Simulation summary

baddeleyite (zirconia), Nb-vacancy pair (Nb_Zr–V_O), charge -1, spin 1, on the O site with 4 Zr at a mean 2.21 Å, about C1 symmetry, nucleus: O with 2 Zr at 2.01 to 2.09 Å and 1 Nb at 2.14 Å, 2.14 Å from the atom with the most spin | HSE06 | principal ¹⁷O hyperfine value (smallest in size): -0.46 MHz | principal ¹⁷O hyperfine value (middle in size): 2.83 MHz | principal ¹⁷O hyperfine value (largest in size): 5.35 MHz | core-polarization part of the isotropic ¹⁷O hyperfine coupling: 1.15 MHz
hexagonal lanthanum oxide [P-3m1, trigonal], N-Zr pair (N_O–Zr_La), charge +3, spin 1/2, on the O site with 4 La at a mean 2.39 Å, about C1 symmetry, nucleus: O with 1 Zr at 2.17 Å and 3 La at 2.38 to 2.47 Å, 2.81 Å from the atom with the most spin | HSE06 | principal ¹⁷O hyperfine value (smallest in size): -3.25 MHz | principal ¹⁷O hyperfine value (middle in size): -3.41 MHz | principal ¹⁷O hyperfine value (largest in size): -14.0 MHz | core-polarization part of the isotropic ¹⁷O hyperfine coupling: 2.81 MHz
sapphire (alumina), Ca-vacancy pair (Ca_Al–V_O), charge +2, spin 1/2, about C1 symmetry, nucleus: O with 4 Al at 1.87 to 2.01 Å, 2.52 Å from the atom with the most spin | HSE06 | principal ¹⁷O hyperfine value (smallest in size): 3.72 MHz | principal ¹⁷O hyperfine value (middle in size): 3.79 MHz | principal ¹⁷O hyperfine value (largest in size): -50.2 MHz | core-polarization part of the isotropic ¹⁷O hyperfine coupling: 14.8 MHz
wurtzite zinc oxide [P6₃mc, hexagonal], Ag-In pair (Ag_Zn–In_Zn), charge +1, spin 1/2, about C1 symmetry, nucleus: O with 3 Zn at 1.93 to 1.99 Å and 1 Ag at 2.07 Å, 2.07 Å from the atom with the most spin | HSE06 | principal ¹⁷O hyperfine value (smallest in size): 2.11 MHz | principal ¹⁷O hyperfine value (middle in size): 2.32 MHz | principal ¹⁷O hyperfine value (largest in size): -71.4 MHz | core-polarization part of the isotropic ¹⁷O hyperfine coupling: 20.9 MHz
ordered Hf₀.₅Zr₀.₅O₂ [Pc, monoclinic], Ga-W pair (Ga_Hf–W_Hf), polar orthorhombic phase, Hf and Zr in alternate (001) planes, charge -1, spin 1, about C1 symmetry, nucleus: O with 1 W at 2.05 Å, 1 Hf at 2.11 Å and 1 Zr at 2.15 Å, 2.05 Å from the atom with the most spin | HSE06 | principal ¹⁷O hyperfine value (smallest in size): -0.42 MHz | principal ¹⁷O hyperfine value (middle in size): 0.80 MHz | principal ¹⁷O hyperfine value (largest in size): 7.22 MHz | core-polarization part of the isotropic ¹⁷O hyperfine coupling: 1.74 MHz
m-hafnium oxide, Al-Nb pair (Al_Hf–Nb_Hf), charge +1, spin 1/2, about C1 symmetry, nucleus: O with 1 Al at 1.84 Å and 2 Hf at 2.04 to 2.14 Å, 2.65 Å from the atom with the most spin | HSE06 (remark: a lower, rearranged state exists) | principal ¹⁷O hyperfine value (smallest in size): -0.98 MHz | principal ¹⁷O hyperfine value (middle in size): -1.04 MHz | principal ¹⁷O hyperfine value (largest in size): -22.7 MHz | core-polarization part of the isotropic ¹⁷O hyperfine coupling: 5.84 MHz
magnesium oxide [Fm-3m, cubic], O-site S, charge +3, spin 1/2, about C1 symmetry, nucleus: O with 6 Mg at 2.12 to 2.28 Å, 2.51 Å from the atom with the most spin | HSE06 (remark: this charge is never the stable one) | principal ¹⁷O hyperfine value (smallest in size): 14.3 MHz | principal ¹⁷O hyperfine value (middle in size): 15.0 MHz | principal ¹⁷O hyperfine value (largest in size): -161 MHz | core-polarization part of the isotropic ¹⁷O hyperfine coupling: 49.9 MHz
bixbyite In2O3 [Ia-3], Hg on In's site, charge 0, spin 1/2, on the In site with 6 O at a mean 2.19 Å, about C2 symmetry, nucleus: O with 3 In at 2.17 to 2.22 Å and 1 Hg at 2.25 Å, 2.81 Å from the atom with the most spin, mean of 2 alike | HSE06 | principal ¹⁷O hyperfine value (smallest in size): -4.44 MHz | principal ¹⁷O hyperfine value (middle in size): -4.61 MHz | principal ¹⁷O hyperfine value (largest in size): -87.2 MHz | core-polarization part of the isotropic ¹⁷O hyperfine coupling: 24.1 MHz